Task: estimate the r2SCAN result for tetragonal Zr$_2$Rh$_5$GaB$_2$ (P4/mbm).
Answer: plasma energy ħω_p 3.95 eV, RMS Fermi velocity 4.67 ×10⁵ m/s, resistivity–mean free path product (ρλ) 15.7 ×10⁻¹⁶ Ω m², minimum unscreened plasma frequency 1.89 eV, largest principal plasma frequency 6.29 eV and product of resistivity and electron mean free path along the most favourable axis 6.49 ×10⁻¹⁶ Ω m²

Q: What does r2SCAN+rVV10 give for monoclinic Li$_3$PaNp$_2$Te$_6$ (C2/m)?
A: The plasma energy ħω_p is 0.97 eV, the RMS Fermi velocity is 1.42 ×10⁵ m/s, the resistivity–mean free path product (ρλ) is 86.8 ×10⁻¹⁶ Ω m², the minimum unscreened plasma frequency is 0.81 eV, the largest principal plasma frequency is 1.16 eV and the product of resistivity and electron mean free path along the most favourable axis is 62.9 ×10⁻¹⁶ Ω m².

Task: estimate the r2SCAN result for rhombohedral YPd$_4$Zn$_3$ (R$\bar{3}$m).
Answer: plasma energy ħω_p 5.67 eV, RMS Fermi velocity 6.93 ×10⁵ m/s, resistivity–mean free path product (ρλ) 11.1 ×10⁻¹⁶ Ω m², minimum unscreened plasma frequency 4.34 eV, largest principal plasma frequency 6.24 eV and product of resistivity and electron mean free path along the most favourable axis 9.37 ×10⁻¹⁶ Ω m²

Task: estimate the r2SCAN result for SrLa3Ga2 (Pmc21).
Answer: plasma energy ħω_p 1.24 eV, RMS Fermi velocity 1.82 ×10⁵ m/s, resistivity–mean free path product (ρλ) 64.4 ×10⁻¹⁶ Ω m², minimum unscreened plasma frequency 1.01 eV, largest principal plasma frequency 1.59 eV and product of resistivity and electron mean free path along the most favourable axis 43.1 ×10⁻¹⁶ Ω m²

Q: What does r2SCAN+rVV10 give for monoclinic LaAcTh$_2$Sb$_4$ (P2/m)?
A: The plasma energy ħω_p is 3.76 eV, the RMS Fermi velocity is 6.34 ×10⁵ m/s, the resistivity–mean free path product (ρλ) is 22.6 ×10⁻¹⁶ Ω m², the minimum unscreened plasma frequency is 3.65 eV, the largest principal plasma frequency is 3.88 eV and the product of resistivity and electron mean free path along the most favourable axis is 21.6 ×10⁻¹⁶ Ω m².

Task: estimate the r2SCAN result for Rb2Cr3As3 (Amm2).
Answer: plasma energy ħω_p 1.40 eV, RMS Fermi velocity 3.02 ×10⁵ m/s, resistivity–mean free path product (ρλ) 79.4 ×10⁻¹⁶ Ω m², minimum unscreened plasma frequency 0.20 eV, largest principal plasma frequency 2.28 eV and product of resistivity and electron mean free path along the most favourable axis 32.8 ×10⁻¹⁶ Ω m²

Task: estimate the r2SCAN result for cubic PdCr$_2$S$_4$ (Fd$\bar{3}$m).
Answer: plasma energy ħω_p 2.78 eV, RMS Fermi velocity 3.58 ×10⁵ m/s, resistivity–mean free path product (ρλ) 24.3 ×10⁻¹⁶ Ω m² and spin polarization of the current -4 %

Q: What does r2SCAN give for orthorhombic Ba$_8$AgAu$_2$N (Cmmm)?
A: The plasma energy ħω_p is 1.66 eV, the RMS Fermi velocity is 2.30 ×10⁵ m/s, the resistivity–mean free path product (ρλ) is 45.4 ×10⁻¹⁶ Ω m², the minimum unscreened plasma frequency is 1.54 eV, the largest principal plasma frequency is 1.83 eV and the product of resistivity and electron mean free path along the most favourable axis is 37.3 ×10⁻¹⁶ Ω m².

Q: What does r2SCAN give for Co5Ni5Pt2 (C2/m)?
A: The plasma energy ħω_p is 5.54 eV, the RMS Fermi velocity is 4.68 ×10⁵ m/s, the resistivity–mean free path product (ρλ) is 9.77 ×10⁻¹⁶ Ω m², the minimum unscreened plasma frequency is 5.26 eV, the largest principal plasma frequency is 5.88 eV and the product of resistivity and electron mean free path along the most favourable axis is 8.76 ×10⁻¹⁶ Ω m².

Task: estimate the r2SCAN result for SrPt3Al9 (R32).
Answer: plasma energy ħω_p 3.31 eV, RMS Fermi velocity 5.79 ×10⁵ m/s, resistivity–mean free path product (ρλ) 29.2 ×10⁻¹⁶ Ω m², minimum unscreened plasma frequency 2.21 eV, largest principal plasma frequency 3.74 eV and product of resistivity and electron mean free path along the most favourable axis 23.6 ×10⁻¹⁶ Ω m²

Q: What does r2SCAN give for Ti$_2$GaC MAX phase?
A: The plasma energy ħω_p is 3.88 eV, the RMS Fermi velocity is 4.96 ×10⁵ m/s, the resistivity–mean free path product (ρλ) is 16.8 ×10⁻¹⁶ Ω m², the minimum unscreened plasma frequency is 1.96 eV, the largest principal plasma frequency is 4.54 eV and the product of resistivity and electron mean free path along the most favourable axis is 12.6 ×10⁻¹⁶ Ω m².

Q: What does r2SCAN give for orthorhombic Y$_3$Pt$_3$InSn$_2$ (Amm2)?
A: The plasma energy ħω_p is 3.63 eV, the RMS Fermi velocity is 5.57 ×10⁵ m/s, the resistivity–mean free path product (ρλ) is 21.4 ×10⁻¹⁶ Ω m², the minimum unscreened plasma frequency is 2.38 eV, the largest principal plasma frequency is 5.21 eV and the product of resistivity and electron mean free path along the most favourable axis is 10.9 ×10⁻¹⁶ Ω m².

Task: estimate the r2SCAN result for hexagonal Zr$_4$GaC$_2$Bi (P$\bar{6}$m2).
Answer: plasma energy ħω_p 4.09 eV, RMS Fermi velocity 6.35 ×10⁵ m/s, resistivity–mean free path product (ρλ) 19.3 ×10⁻¹⁶ Ω m², minimum unscreened plasma frequency 1.73 eV, largest principal plasma frequency 4.86 eV and product of resistivity and electron mean free path along the most favourable axis 13.9 ×10⁻¹⁶ Ω m²

Task: estimate the r2SCAN result for rhombohedral Ti$_2$V$_3$Ru (R$\bar{3}$m).
Answer: plasma energy ħω_p 3.35 eV, RMS Fermi velocity 3.29 ×10⁵ m/s, resistivity–mean free path product (ρλ) 16.1 ×10⁻¹⁶ Ω m², minimum unscreened plasma frequency 3.22 eV, largest principal plasma frequency 3.60 eV and product of resistivity and electron mean free path along the most favourable axis 13.1 ×10⁻¹⁶ Ω m²

Task: estimate the r2SCAN result for tetragonal Hf$_4$MoGe$_3$ (I4/mcm).
Answer: plasma energy ħω_p 2.75 eV, RMS Fermi velocity 3.92 ×10⁵ m/s, resistivity–mean free path product (ρλ) 27.7 ×10⁻¹⁶ Ω m², minimum unscreened plasma frequency 2.48 eV, largest principal plasma frequency 3.22 eV and product of resistivity and electron mean free path along the most favourable axis 20.7 ×10⁻¹⁶ Ω m²

Task: estimate the r2SCAN result for orthorhombic Ba$_4$NiGa$_3$ (Pmm2).
Answer: plasma energy ħω_p 2.12 eV, RMS Fermi velocity 2.84 ×10⁵ m/s, resistivity–mean free path product (ρλ) 33.2 ×10⁻¹⁶ Ω m², minimum unscreened plasma frequency 1.09 eV, largest principal plasma frequency 3.02 eV and product of resistivity and electron mean free path along the most favourable axis 18.0 ×10⁻¹⁶ Ω m²

Task: estimate the r2SCAN result for orthorhombic MgIrSb (Pnma).
Answer: plasma energy ħω_p 4.44 eV, RMS Fermi velocity 6.07 ×10⁵ m/s, resistivity–mean free path product (ρλ) 16.7 ×10⁻¹⁶ Ω m², minimum unscreened plasma frequency 4.28 eV, largest principal plasma frequency 4.60 eV and product of resistivity and electron mean free path along the most favourable axis 14.6 ×10⁻¹⁶ Ω m²

Q: What does r2SCAN give for orthorhombic Ca$_2$Zn$_3$Ge (Pmc2$_1$)?
A: The plasma energy ħω_p is 3.42 eV, the RMS Fermi velocity is 5.38 ×10⁵ m/s, the resistivity–mean free path product (ρλ) is 24.1 ×10⁻¹⁶ Ω m², the minimum unscreened plasma frequency is 2.47 eV, the largest principal plasma frequency is 4.34 eV and the product of resistivity and electron mean free path along the most favourable axis is 14.9 ×10⁻¹⁶ Ω m².

Q: What does r2SCAN give for Ba2IrCuGa6 (R-3m)?
A: The plasma energy ħω_p is 2.92 eV, the RMS Fermi velocity is 4.07 ×10⁵ m/s, the resistivity–mean free path product (ρλ) is 25.2 ×10⁻¹⁶ Ω m², the minimum unscreened plasma frequency is 2.79 eV, the largest principal plasma frequency is 3.16 eV and the product of resistivity and electron mean free path along the most favourable axis is 22.6 ×10⁻¹⁶ Ω m².

Q: What does r2SCAN give for monoclinic Ca$_2$Mg$_2$Cu$_3$ (C2/m)?
A: The plasma energy ħω_p is 4.36 eV, the RMS Fermi velocity is 5.73 ×10⁵ m/s, the resistivity–mean free path product (ρλ) is 15.9 ×10⁻¹⁶ Ω m², the minimum unscreened plasma frequency is 3.51 eV, the largest principal plasma frequency is 5.08 eV and the product of resistivity and electron mean free path along the most favourable axis is 12.5 ×10⁻¹⁶ Ω m².

Q: What does r2SCAN+rVV10 give for tetragonal Y$_4$Te$_7$ (P$\bar{4}$2m)?
A: The plasma energy ħω_p is 3.71 eV, the RMS Fermi velocity is 10.8 ×10⁵ m/s, the resistivity–mean free path product (ρλ) is 41.4 ×10⁻¹⁶ Ω m², the minimum unscreened plasma frequency is 0.70 eV, the largest principal plasma frequency is 4.52 eV and the product of resistivity and electron mean free path along the most favourable axis is 28.2 ×10⁻¹⁶ Ω m².

Task: estimate the r2SCAN result for Y2RhAl3 (P63/mmc).
Answer: plasma energy ħω_p 2.53 eV, RMS Fermi velocity 2.99 ×10⁵ m/s, resistivity–mean free path product (ρλ) 25.9 ×10⁻¹⁶ Ω m², minimum unscreened plasma frequency 2.17 eV, largest principal plasma frequency 3.14 eV and product of resistivity and electron mean free path along the most favourable axis 18.4 ×10⁻¹⁶ Ω m²

Task: estimate the r2SCAN result for Sr3Ag8In3 (Immm).
Answer: plasma energy ħω_p 4.19 eV, RMS Fermi velocity 5.91 ×10⁵ m/s, resistivity–mean free path product (ρλ) 18.3 ×10⁻¹⁶ Ω m², minimum unscreened plasma frequency 4.05 eV, largest principal plasma frequency 4.44 eV and product of resistivity and electron mean free path along the most favourable axis 16.7 ×10⁻¹⁶ Ω m²

Task: estimate the r2SCAN result for tetragonal Y$_2$RuSnC (P4/mmm).
Answer: plasma energy ħω_p 5.01 eV, RMS Fermi velocity 6.63 ×10⁵ m/s, resistivity–mean free path product (ρλ) 13.2 ×10⁻¹⁶ Ω m², minimum unscreened plasma frequency 4.59 eV, largest principal plasma frequency 5.76 eV and product of resistivity and electron mean free path along the most favourable axis 10.5 ×10⁻¹⁶ Ω m²